Computed values

the gas-phase insertion SiH4 + SiH2 → Si2H6 | PBE0-D3(BJ)//ωB97X-D3(BJ) | ΔH of reaction at 298 K: -247.2 kJ/mol
interstitial atom of Ga sitting inside the free-standing GaS monolayer | r²SCAN+rVV10 + SOC (remark: the same atoms are lower as another defect; such values missed their lab check) | trap level Et − Ev (1+/0): 1.38 eV | trap depth Ec − Et (1+/0): 1.43 eV | ε(+1/0) − E_vac: -5.11 eV | trap level Et − Ev (0/1-): 2.00 eV | trap depth Ec − Et (0/1-): 0.80 eV | ε(0/-1) − E_vac: -4.49 eV
cubic carbon (space group Fd-3m, cubic), F_i diffusion, path: the lowest for long-range travel, charge -1 | DD-r²SCAN (remark: depends on the cell's size; a rival form or path lies close; the same calculation in r2SCAN missed its lab check) | migration volume (positive if pressure raises the barrier): -0.7 Å3 | strain derivative of the migration barrier for biaxial strain in the (001) plane (tensile positive), minimum over orientations: -36 meV/% | highest slope of migration energy vs. tensile biaxial strain in the (001) plane among hop orientations: 189 meV/% | lowest (signed) strain coefficient of the migration energy among orientations, under uniaxial tension along [110]: -102 meV/% | upper limit over orientations of the slope of hopping barrier versus tensile strain, uniaxial loading along [110]: 290 meV/%
amorphous InGaZnO4 (cooled at 270 K/ps), In atom (bonded to 6 O; 3.19 Å from the defect) at interstitial H (charge +1; as a hydroxyl; nearest metals In at 2.6 Å, In at 2.7 Å, In at 2.8 Å, Ga at 2.8 Å and Zn at 2.9 Å) | r²SCAN (remark: not checked against measurements; a learned potential made the glass; includes a lasting rearrangement of the glass; without the cell's charged background, about 0.2 eV higher per unit of positive charge; with the core hole its sign may differ) | In 1s binding energy shift without final-state effects, relative to the In average in the defect-free film: -0.27 eV | initial-state indium 1s core-electron binding energy minus that of the same atom without the defect: -0.09 eV
amorphous SiO2 film surface with an areal OH density of 4.1/nm², bis(2,4-dimethylpentadienyl)ruthenium adsorbed on a full inhibitor layer of bis(dimethylamino)dimethylsilane (bound by SiMe2(NMe2)2 + H* → SiC4H12N* + C2H7N; 2.1 per nm²), less one molecule per cell,, in-plane cell area 1.45 nm² | transition-state theory on optB88-vdW//r²SCAN+rVV10 (remark: not checked against measurements; one patch of a glass that a learned potential made; the reference layer relaxed to a lower form; the slab has a lower form; with estimated vibrations) | Arrhenius activation energy of molecular desorption at 250 °C: 0.97 eV | log10 of the first-order rate constant for molecular desorption in s⁻¹ at 150 °C: 7.4 | log10 of the first-order rate constant for molecular desorption in s⁻¹ at 250 °C: 9.6 | log10 of the first-order rate constant for molecular desorption in s⁻¹ at 350 °C: 11.1
gas-phase formation of MoBr3Cl and Al(CH3)2Br from MoBr4 and Al(CH3)2Cl via ligand exchange | ωB97X-D3(BJ) | d(Mo-Br) for the reacting bond of reactant 1: 2.36 angstrom | Mayer bond order of the first reactant's reacting molybdenum–bromine bond: 1.17 | Mo Hirshfeld charge (first reactant): 0.49 e | length of the reacting Al–Cl bond in the second reactant: 2.11 angstrom | Al–Cl Mayer bond order in the second reactant (reacting bond): 1.14 | Hirshfeld charge on Al in the second reactant: 0.58 e
hydrogen-terminated Si(111) surface, reaction SnCl4(g) + H* → SnCl3* + HCl(g) (exchange with a surface group; the two bonds swap partners) at a surface Si atom, A_cell = 1.15 nm² | transition-state theory on HSE06-D3(BJ)//r²SCAN+rVV10 (remark: not checked against measurements; other bonds change too) | common logarithm of the rate coefficient in s⁻¹ for reaction from the adsorbed state at T = 800 °C: 4.9 | common logarithm of the rate coefficient in s⁻¹ for reaction from the adsorbed state at T = 1000 °C: 6.1
HfZrO4 (space group Pc), interstitial H, net spin 1 μB at charge 0 and 0 μB at charge -1 | HSE06 (remark: one charge is never the lowest (negative U); a lower electronic state was found; such energies were too low in their lab check) | Franck-Condon photoionization energy for electron release from charge -1: 4.91 eV
gas-phase dissociative ionization e⁻ + Ru(allyl)I(CO)3 → Ru(allyl)(CO)3⁺ + I + 2 e⁻ | B2GP-PLYP-D3(BJ)//ωB97X-D3(BJ) (remark: not checked against measurements) | thermodynamic threshold energy at 0 K: 9.40 eV
perovskite CaTiO3 with 1 Ti replaced by Sc and 1 O by F in a supercell of 8 formula units, most favorable arrangement found, P1 symmetry, no external stress | r²SCAN+rVV10 (remark: not checked against measurements) | effective coordination number (ECN) of titanium: 5.8 | Δr_max(Ti) from the ideal site: 0.17 angstrom | average distance from Sc to its bonded neighbors: 2.047 angstrom | min. Sc bond length: 2.014 angstrom | effective coordination number (ECN) of scandium: 6 | Δr_max(Sc) from the ideal site: 0.05 angstrom
adsorbate-free monoclinic HfO2(-111) surface, ordered monolayer of the thiol C12H10S (R-SH → RS* + H*, R = biphenyl-4-yl, H* on a surface anion), 2.29 molecules per square nanometre, with 1 in the computational cell | BEEF-vdW on rev-vdW-DF2 geometries (remark: not checked against measurements) | SAM formation energy per molecule vs the unfunctionalized surface and gas-phase precursor (negative if exothermic): -1.76 eV
the gas-phase dissociative electron attachment e⁻ + Ir(NMe2)2 → Ir(NMe2) + NMe2⁻ | PBE0-D3(BJ)//ωB97X-D3(BJ) (remark: not checked against measurements) | thermodynamic threshold energy at 0 K: 2.97 eV
brookite TiO2 with 4 Al for Ti and 2 O vacancies in 8 formula units, lowest arrangement found, stress-free, space group Pc | r²SCAN+rVV10 (remark: not checked against measurements; the brookite cell is partly reconstructed; the brookite cell's phonons weren't tested) | shortest lattice parameter: 5.049 angstrom | intermediate unit-cell length: 5.314 angstrom | longest unit-cell edge: 9.498 angstrom | cell volume divided by the number of formula units: 31.38 Å3 | max. displacement from ideal site: 0.97 angstrom
TiAl3-type TaGa3, structure optimized with r2SCAN | LAK | average carrier speed at the Fermi level: 5.41 ×10⁵ m/s
single gas-phase pair of neutral N and Sr atoms, lowest state found, impact parameter b = 0, vs. Ecm | scalar-relativistic MP2 (remark: not checked against measurements) | distance of closest approach r0 at E = 1 eV: 1.599 angstrom | distance of closest approach r0 at E = 3 eV: 1.479 angstrom | distance of closest approach r0 at E = 10 eV: 1.276 angstrom | distance of closest approach r0 at E = 100 eV: 0.837 angstrom | distance of closest approach r0 at E = 300 eV: 0.625 angstrom | distance of closest approach r0 at E = 1000 eV: 0.4112 angstrom
polar orthorhombic (Pca21) HfO2 with Ce on 6.25% of the cation sites, (111) film at +2% biaxial strain, one quasi-random Hf30Ce2O64 cell, lowest unconstrained path found for polarization reversal in 32 formula units | HSE06 on r²SCAN+rVV10 geometries (remark: the saddle is unconfirmed) | theoretical bandgap energy (at the transition state): 3.99 eV